{"compound": "single Ir adatom at an A-type step on Ir(111) with 50% Cu in the edge row, at every other site", "method": "DFT (PBEsol)", "remark": "the same calculation in r2SCAN+rVV10 missed its lab check on barriers; the added element's arrangement is assumed", "upper-terrace surface diffusion activation energy, hop mechanism [eV]": 0.594, "edge-diffusion activation barrier at the lower step edge (hop mechanism) [eV]": 1.456, "descent saddle-point energy for the hop mechanism, relative to the upper-edge adsorption site [eV]": 1.252, "ΔEES for the hopping mechanism, ETS(descent) − ETS(terrace) [eV]": 0.540, "push-out barrier for step descent, from the upper edge [eV]": 0.371, "ES barrier for descent by exchange, E_saddle(step) − E_saddle(terrace) [eV]": -0.341}
{"compound": "lone Al adatom at a step of Mo(110) whose edge runs along a close-packed row", "method": "r2SCAN+rVV10", "remark": "this method missed its lab check on barriers; the slab's magnetism may be an artefact", "upper-terrace surface diffusion activation energy, hop mechanism [eV]": 0.517, "edge-diffusion activation barrier at the lower step edge (hop mechanism) [eV]": 0.504, "descent saddle-point energy for the hop mechanism, relative to the upper-edge adsorption site [eV]": 1.016, "ΔEES for the hopping mechanism, ETS(descent) − ETS(terrace) [eV]": 0.697, "push-out barrier for step descent, from the upper edge [eV]": 1.088, "ES barrier for descent by exchange, E_saddle(step) − E_saddle(terrace) [eV]": 0.770}
{"compound": "single Mo adatom at an A step (with a square microfacet) of Rh(111)", "method": "r2SCAN+rVV10", "remark": "this method missed its lab check on barriers; the adatom is metastable, as it's lower once it enters or rearranges the surface; the slab's magnetism may be an artefact", "upper-terrace surface diffusion activation energy, hop mechanism [eV]": 0.438, "edge-diffusion activation barrier at the lower step edge (hop mechanism) [eV]": 0.833, "descent saddle-point energy for the hop mechanism, relative to the upper-edge adsorption site [eV]": 1.024, "ΔEES for the hopping mechanism, ETS(descent) − ETS(terrace) [eV]": 0.743, "push-out barrier for step descent, from the upper edge [eV]": 0.248, "ES barrier for descent by exchange, E_saddle(step) − E_saddle(terrace) [eV]": -0.032}
{"compound": "Cu/Cu(100), single adatom at a close-packed step with alternating Cu and W edge atoms", "method": "DFT (PBEsol)", "remark": "the same calculation in r2SCAN+rVV10 missed its lab check on barriers; the added element's arrangement is assumed", "upper-terrace surface diffusion activation energy, hop mechanism [eV]": 0.671, "edge-diffusion activation barrier at the lower step edge (hop mechanism) [eV]": 0.258, "descent saddle-point energy for the hop mechanism, relative to the upper-edge adsorption site [eV]": 0.667, "ΔEES for the hopping mechanism, ETS(descent) − ETS(terrace) [eV]": -0.344, "push-out barrier for step descent, from the upper edge [eV]": 0.268, "ES barrier for descent by exchange, E_saddle(step) − E_saddle(terrace) [eV]": -0.743}
{"compound": "one adsorbed cobalt atom at a step with a triangular microfacet (B type) on the (111) surface of aluminum", "method": "RPBE", "remark": "the same calculation in r2SCAN+rVV10 missed its lab check on barriers; the adatom is metastable, as it's lower once it enters or rearranges the surface; it may sink or react before it hops", "upper-terrace surface diffusion activation energy, hop mechanism [eV]": 0.223, "edge-diffusion activation barrier at the lower step edge (hop mechanism) [eV]": 0.639, "descent saddle-point energy for the hop mechanism, relative to the upper-edge adsorption site [eV]": 0.492, "ΔEES for the hopping mechanism, ETS(descent) − ETS(terrace) [eV]": 0.270, "push-out barrier for step descent, from the upper edge [eV]": 0.132, "ES barrier for descent by exchange, E_saddle(step) − E_saddle(terrace) [eV]": -0.091}
{"compound": "isolated Ru adatom at the B-type step of Ru(0001), triangular microfacet, with every third step-edge site occupied by Ti", "method": "r2SCAN+rVV10", "remark": "this method missed its lab check on barriers; the adatom is metastable, as it's lower once it enters or rearranges the surface; the program warned about an electronic state; functionals disagree on its spin; the slab's magnetism may be an artefact; the added element's arrangement is assumed", "upper-terrace surface diffusion activation energy, hop mechanism [eV]": 0.604, "edge-diffusion activation barrier at the lower step edge (hop mechanism) [eV]": 0.644, "descent saddle-point energy for the hop mechanism, relative to the upper-edge adsorption site [eV]": 0.977, "ΔEES for the hopping mechanism, ETS(descent) − ETS(terrace) [eV]": 0.348, "ES barrier for descent by exchange, E_saddle(step) − E_saddle(terrace) [eV]": -0.386}
{"compound": "Ag monomer at an A step, the kind with square microfacets, on Ag(111)", "method": "RPBE", "remark": "the same calculation in r2SCAN+rVV10 missed its lab check on barriers", "upper-terrace surface diffusion activation energy, hop mechanism [eV]": 0.055, "edge-diffusion activation barrier at the lower step edge (hop mechanism) [eV]": 0.213, "descent saddle-point energy for the hop mechanism, relative to the upper-edge adsorption site [eV]": 0.304, "ΔEES for the hopping mechanism, ETS(descent) − ETS(terrace) [eV]": 0.240, "push-out barrier for step descent, from the upper edge [eV]": 0.308, "ES barrier for descent by exchange, E_saddle(step) − E_saddle(terrace) [eV]": 0.244}